## Cu2GaBSe4 (I-4)
SevenNet-l3i5+D3(BJ) (machine-learned potential) results
C<sub>44</sub>: 30.35 GPa
polycrystalline Poisson's ratio ν (Hill average): 0.344
polycrystalline longitudinal sound velocity: 4.239 km s⁻¹
aggregate shear-wave velocity V<sub>S</sub>: 2.067 km s⁻¹
elastic Debye temperature θ<sub>D</sub>: 258.8 K

## Ag2SbAlS4 (No. 82)
DFT-HSE06 results
C<sub>44</sub>: -134.1 GPa

## Mg<sub>2</sub>Hg<sub>4</sub>Se<sub>5</sub>Te (P3m1)
DFT-PBEsol results
C<sub>44</sub>: 11.13 GPa
polycrystalline Poisson's ratio ν (Hill average): 0.372
polycrystalline longitudinal sound velocity: 3.134 km s⁻¹
aggregate shear-wave velocity V<sub>S</sub>: 1.413 km s⁻¹
elastic Debye temperature θ<sub>D</sub>: 154.5 K

## Cd<sub>3</sub>Zn<sub>3</sub>S<sub>2</sub>Se<sub>4</sub> (P3m1)
PET-OMat-S (machine-learned potential) results
C<sub>44</sub>: 18.40 GPa
polycrystalline Poisson's ratio ν (Hill average): 0.325
polycrystalline longitudinal sound velocity: 3.981 km s⁻¹
aggregate shear-wave velocity V<sub>S</sub>: 2.028 km s⁻¹
elastic Debye temperature θ<sub>D</sub>: 229.9 K